Simulation summary

r2SCAN+rVV10 gives a surface O atom (bonded to 4 Cu; 2.5 Å below the surface's top heavy atom; one of 4 alike) of bare Cu2O(111) (remark: another termination may be more stable; the surface is metastable, as it has a lower form) a minimum bond distance r_min(O–Cu) of 1.85 angstrom and a maximum bond distance r_max(O–Cu) of 1.91 angstrom.